Within DFT-HSE06, the (100) surface of In2F3 in C2/m (ending in In over F, from the bulk band edges) is found to have a CBM depth below vacuum of 3.2 eV. A (0001)-oriented surface of trigonal As4Ca3Cu2Mg2 in P-3m1, no. 164 (top layer Mg, then As, from the bulk band edges) was studied in DFT-r2SCAN, where its CBM depth below vacuum equals 1.9 eV. A (010)-oriented surface of monoclinic Ga2MgS4 in C2/c, no. 15 (top layer Ga2MgS4, then 2 S, from the bulk band edges) was studied in DFT-HSE06, where its CBM depth below vacuum equals 3.4 eV. Within DFT-HSE06, a (100)-oriented surface of cubic S2Sn in Fd-3m, no. 227 (top layer S2Sn, then S2Sn, from the bulk band edges) is found to have a CBM depth below vacuum of 5.0 eV. Experiment gives S2Sn (P-3m1) an electron affinity of 4.24 eV. A (10-12)-oriented surface of trigonal Ba2CaTe3 in P-3m1, no. 164 (top layer Ba2CaTe3, then Ba2CaTe3, from the bulk band edges) was studied in DFT-HSE06, where its CBM depth below vacuum equals 2.6 eV. Within DFT-HSE06, a (001)-oriented surface of triclinic S3Sb2 in P-1, no. 2 (top layer S, then S and Sb, from the bulk band edges) is found to have a CBM depth below vacuum of 3.5 eV. Within r2SCAN+rVV10, a (010)-oriented surface of orthorhombic C10H8CdCl2N2 in Pban, no. 50 (top layer 2 H, then 2 H and Cl, from the bulk band edges) is found to have a CBM depth below vacuum of 3.4 eV. A (10-12)-oriented surface of trigonal BaO3Sr2 in P-3m1, no. 164 (top layer BaO3Sr2, then BaO3Sr2, from the bulk band edges) was studied in DFT-HSE06, where its CBM depth below vacuum equals 0.3 eV. Within DFT-r2SCAN, the (10-1) surface of YIrO4 in P21/c (ending in 2 O over O, from the bulk band edges) is found to have a CBM depth below vacuum of 5.8 eV. A (100)-oriented surface of cubic MgO6Sr2W (top layer a half-occupied layer of Sr2O2, then MgWO4, from the bulk band edges) was studied in DFT-HSE06, where its CBM depth below vacuum equals 0.5 eV. A (001)-oriented surface of alpha-MoO4Zn (top layer 3 O, then Zn, from the bulk band edges) was studied in DFT-HSE06, where its CBM depth below vacuum equals 3.8 eV. The (101) surface of CsReO4 in Pnma (ending in O over O, Re, O, ReO2, 2 O and Cs, from the bulk band edges) was studied in DFT-HSE06, where its CBM depth below vacuum equals 3.6 eV.